First-principles data

At the DFT-r2SCAN level, cubic Ti₈CN₇ (space group Fm3̄m, no. 225) shows an average linear CTE at 100 K of 2.5 ppm/°C, an average linear CTE at 200 K of 5.5 ppm/°C, an average linear CTE at 300 K of 7.2 ppm/°C, an average linear CTE at 400 K of 8.1 ppm/°C, an average linear CTE at 500 K of 8.6 ppm/°C and an average linear CTE at 700 K of 9.1 ppm/°C.

According to r2SCAN+rVV10, cubic Ba₂AuSb (space group Fm3̄m, no. 225) has a F_vib(50 K) of 10 meV atom⁻¹, a F_vib(100 K) of -2 meV atom⁻¹, a F_vib(200 K) of -41 meV atom⁻¹, a F_vib(298 K) of -93 meV atom⁻¹, a F_vib(600 K) of -296 meV atom⁻¹ and a F_vib(1000 K) of -626 meV atom⁻¹.

According to DFT-r2SCAN, monoclinic CsNb(PO₄)₂ (space group C2/m, no. 12) has a highest polar longitudinal optical phonon frequency of 1282 cm-1.

At the PBEsol with spin–orbit coupling level, HfAl4C4 (space group P-3m1) shows a λ of 0.22, a percentage of the electron-phonon coupling constant λ from the three lowest branches of 12 %, a superconducting critical temperature T_c of 0.00 K, a superconducting Tc from anisotropic theory of 0.13 K, an electronic heat capacity coefficient renormalised by electron-phonon coupling of 3.9 mJ/(K² mol of formula units) and a Fermi-level density of states g(E_F) summed over spin of 0.15 per eV per atom.